Calculated properties

We ran RPBE on rescaled r2SCAN geometries on a freestanding 1.78 nm (111) film of cubic Ir [Fm3̄m, no. 225] (8 atomic layers thick, [12̄1] transport direction, T = 300 K) (remark: not checked against measurements) and found that its width-normalized ballistic conductance is 38.0 G₀/nm, its area-normalized ballistic conductance is 1.64 ×10¹⁵ S/m², its ratio of ballistic conductance per cross-sectional area to that of the bulk is 0.830 and its bulk-normalized conductivity (CRTA, same τ as bulk) is 0.711.
When AlMeCl2 adsorbed on Ru(0001), with a full layer of H in fcc hollows (coverage 0.99 per nm², intact) is calculated with r2SCAN+rVV10, the sum of the net atomic Bader charges over the adsorbate is -0.01 e and the work function shift upon adsorption is 0.77 eV.
When the reaction Rh(acac)3(g) + 3/2 CH3CH2OH(g) → Rh(s) + 3 Hacac(g) + 3/2 CH3CHO(g) (Hacac: acetylacetone (enol), acac: acetylacetonate) is calculated with RPBE//rev-vdW-DF2 (remark: this method missed its lab check, putting depositions too far uphill), the ΔE_elec of reaction is -0.15 eV, the reaction Gibbs energy at 200 °C with all gaseous species at partial pressures of 1 bar is -2.23 eV, the reaction Gibbs energy at 300 °C with all gaseous species at partial pressures of 1 bar is -2.61 eV and the reaction Gibbs energy at 400 °C with all gaseous species at partial pressures of 1 bar is -2.97 eV.
When a surface O atom (bonded to Ga and In, and to In of the adsorbate; 0.5 Å below the adsorbate-free surface's top heavy atom) beside the adsorbed product of the step O-H* + In(acac)3 → O-In(acac)2* + Hacac on amorphous InGaZnO₄ surface with OH at an areal density of 6.9 nm⁻² (coverage 0.86 × 10¹⁴ cm⁻²) is calculated with r2SCAN ΔSCF on r2SCAN+rVV10 geometries (remark: its lab check passed, but had no case like this; one small patch, and a learned potential made the glass; the surface is metastable, as it has a lower form; the product may have lower forms), the O 1s core ionization energy (relative to the vacuum level of the surface with no adsorbate, calibrated using one experimental peak) is 534.73 eV, the O 1s relative binding energy (substrate line set to zero) is 0.19 eV, the initial-state component of the O 1s binding energy shift with respect to the substrate line is -0.12 eV and the final-state component of the O 1s CLS (referenced to the substrate line) is 0.31 eV.
We ran vdW-DF2 on AlMe2(OiPr) adsorbed on bare Ti(0001) (0.84 intact molecules per nm²) (remark: the same calculation in r2SCAN+rVV10 missed its lab check; counts from the monomer, though the vapour can be largely dimers; at best metastable, as a reacted form is lower in r2SCAN+rVV10) and found that its energy of adsorption, negative when adsorption is favorable is -2.08 eV.
We ran r2SCAN+rVV10//rev-vdW-DF2 on SiCH3 adsorbed on Ru/Si-terminated CsCl-type RuSi(110) (remark: the same calculation in rev-vdW-DF2 missed its lab check) and found that its formation energy referenced to gas-phase CH₄, SiH₄ and H₂ is -0.44 eV.
When the gas-phase reaction SiH3CH3 → CH4 + SiH2 is calculated with ωB97M-V//PBE0-D3(BJ) (remark: not checked against measurements), the heat of reaction, ΔH, at 298 K is 218.6 kJ/mol.
When SiHCl₃ on the (111) surface of molybdenum is calculated with detailed balance with unit sticking on r2SCAN+rVV10//rev-vdW-DF2 (remark: the same calculation in rev-vdW-DF2 missed its lab check on binding energies; some starts fell apart, so it may be short-lived), the log10(k_des/s⁻¹) at 200 °C is 7.2, the log10(k_des/s⁻¹) at 300 °C is 8.6 and the log10(k_des/s⁻¹) at 400 °C is 9.6.
We ran rev-vdW-DF2 on Si(OEt)4 adsorbed on bare NiAl(110) (1.08 intact molecules per nm²) (remark: partly dissociated, with a bond stretched by over 18%) and found that its min. d(Si–Ni), adsorbate Si to surface Ni is 2.23 angstrom.
When an O atom (neighbours Ga at 1.85 Å (which has 4 O), In at 2.03 Å (4 O), In at 2.13 Å (5 O); 5.2 Å from the defect) at an O vacancy holding one H (charge 0; as H on metal; the missing O was bonded to 1 In and 2 Ga; nearest metals Ga at 1.9 Å, In at 2.1 Å, Ga at 2.6 Å, Zn at 2.7 Å and In at 3.3 Å) in amorphous In-Ga-Zn oxide (In:Ga:Zn = 1:2:1) is calculated with LAK on r2SCAN geometries (remark: a learned potential made the glass; this form is never the stable one in HSE06), the integrated s spin density within the atom's PAW sphere is 0.003 electrons and the on-site p spin magnetisation within the PAW radius is 0.043 electrons.
When the gas-phase reaction BCl2(NiPr2) → BCl2 + NiPr2 is calculated with r2SCAN-D4//PBE0-D3(BJ) (remark: not checked against measurements), the BDE at 298 K is 465.6 kJ/mol.
We ran DFT (r2SCAN) on H interstitial in an amorphous Ga-Zn mixed oxide (Ga:Zn = 5:1 by moles of metal) (174-atom supercell, sample 7) (remark: a learned potential made the glass; the activation energy is too high, to judge by measurements) and found that its activation energy for long-range migration out of the deepest trap site, charge +1 is 1.18 eV.
When the reaction Ta(CH3NCH2)(N(CH3)2)4* → Ta(N(CH3)2)4* + CH3NCH2* on Si-terminated TaSi2(10-12) is calculated with rev-vdW-DF2 (remark: this method puts whole depositions too far uphill), the energy change of the surface reaction, each species adsorbed on its own is -1.36 eV.
We ran r2SCAN+rVV10 on monoclinic (P21/c) HfO2 with Ce on 6.25% of the cation sites (clamped to the polar phase's (001) plane at -1% biaxial strain, in its own lowest orientation, one quasi-random Hf30Ce2O64 cell) (remark: not checked against measurements) and found that its shortest lattice parameter of the pseudocubic cell is 4.996 angstrom, its intermediate edge length of the pseudocubic cell is 5.199 angstrom and its pseudocubic long-axis length is 5.313 angstrom.
We ran r2SCAN on HSE06 geometries on Y on Si's site in beta-Si3N4 [P63/m] (charge -2, spin 1/2, about Cs symmetry, nucleus: Si with 4 N at 1.72 to 1.73 Å, 7.39 Å from the atom with the most spin) (remark: this charge is never the stable one) and found that its Voronoi spin population of the atom is 0.004 electrons.
We ran DFT-PBEsol on platinum-electrode stack, Pt(111)/a-Al₂O₃/Pt(111), with one oxygen vacancy (2.2 Å from the outermost electrode layer at interface 2, site with 2 Al + 1 Pt nearest neighbours, areal density 9.9×10¹³ cm⁻²) (remark: one site in one model) and found that its Bader electron transfer from the defect to the electrode is 1.04.
We ran RPBE//rev-vdW-DF2 on bond scission in Al(CH₃)₃* to give Al(CH₃)₂* and CH₃* on the Al₃Sc(111) slab terminated by Al and Sc and precovered with scandium at 10.3 atoms/nm² (surface cell area 1.16 nm²) (remark: the barrier may be too high, as the path starts above the reactants' lowest state) and found that its saddle-point energy with respect to the gaseous reactant is -1.01 eV and its transition-state energy relative to that on the clean surface, both referenced to the gas phase is -1.12 eV.
When a shorted capacitor of wurtzite GaN (0001) between B-ended ZrB2(0001) electrodes (8 cation planes thick, AlB2-type ZrB2 strained to fit the film, abrupt single-domain model, planes counted from the interface that the polarization points away from) is calculated with r2SCAN+rVV10 (remark: not checked against measurements), the g(EF) for cation layer 1 is 0.0098 per eV per cation, the g(EF) for cation layer 2 is 0.00067 per eV per cation, the g(EF) for cation layer 3 is 5.7e-05 per eV per cation, the g(EF) for cation layer 4 is 9.6e-06 per eV per cation, the g(EF) for cation layer 5 is 4.4e-05 per eV per cation and the g(EF) for cation layer 6 is 0.00029 per eV per cation.
We ran HISS + transition-state theory with r2SCAN prefactors on oxygen vacancy in amorphous In–Ga–O (In:Ga = 1:5) (180-atom supercell, sample 5) (remark: a learned potential made the glass; not checked against measurements) and found that its common logarithm of the defect's effective diffusion coefficient in cm² s⁻¹, 100 °C, EF = EC, trapping at charge 0 included is -36.4, its common logarithm of the defect's effective diffusion coefficient in cm² s⁻¹, 200 °C, EF = EC, trapping at charge 0 included is -28.7, its common logarithm of the defect's effective diffusion coefficient in cm² s⁻¹, 300 °C, EF = EC, trapping at charge 0 included is -23.7 and its common logarithm of the defect's effective diffusion coefficient in cm² s⁻¹, 400 °C, EF = EC, trapping at charge 0 included is -20.2.
When surface-bound HCl on aluminum-terminated RuAl(100) is calculated with rev-vdW-DF2 (remark: this method missed its lab check on binding energies), the free energy of adsorption with harmonic vibrational contributions at 200 °C and 10 Pa is 0.67 eV, the free energy of adsorption with harmonic vibrational contributions at 300 °C and 10 Pa is 0.86 eV and the free energy of adsorption with harmonic vibrational contributions at 400 °C and 10 Pa is 1.06 eV.
When the ligand transfer F* + SOCl2 → Cl* + SOFCl, which hands Cl to a top In atom (originally bonded to 3 O and 3 F) on fluorinated bixbyite In2O3(111), with 3.4 F per nm² (1.78 nm² cell) is calculated with ωB97M-V//r2SCAN+rVV10 (remark: r2SCAN+rVV10 missed its lab check on barriers; a higher saddle may lie on the way; the barrier may be largely the molecule's release from another site; the product has a lower form), the overall barrier including desorption (largest rise from any state to a later one) is 1.86 eV.
We ran hybrid DFT (HSE06) on an O vacancy in amorphous In-Ga-Zn oxide (In:Ga:Zn = 2:1:2) (mean over 5 sites with 1 In + 1 Ga + 1 Zn around the O site, Fermi level at the conduction band minimum, against ½O2) (remark: a learned potential made the glass; not checked against measurements; some of its traps are shallow in r2SCAN, and may ionise in a larger cell) and found that its formation energy of the defect in the 0 charge state is 3.39 eV.
When the N-for-O substitution in amorphous Ga-Zn oxide with 1 Ga to every 2 Zn (O site with original O–Zn bond lengths of 1.90, 1.92, 1.95 and 2.04 Å, EF at the CBM, referenced to ½N₂ and ½O₂) is calculated with HISS (remark: a learned potential made the glass; not checked against measurements, and a related check on crystals missed; one site in one model), the formation energy of the defect in the +1 charge state is 6.94 eV and the formation energy of the defect in the -1 charge state is 3.44 eV.
We ran DFT-PBEsol on wurtzite AlN with substitutional Be (4.17% of cations) and substitutional O (4.17% of anions) (stress-free, one Al₄₆Be₂N₄₆O₂ SQS, homogeneous ferroelectric reversal along the path through the layered-hexagonal nonpolar reference) (remark: not checked against measurements) and found that its barrier height for polarization switching is 194.7 meV per formula unit, its E_reversed − E_initial (dopants fixed in place) is 0.8 meV per formula unit and its half the switched polarization along c is 133.2 μC/cm2.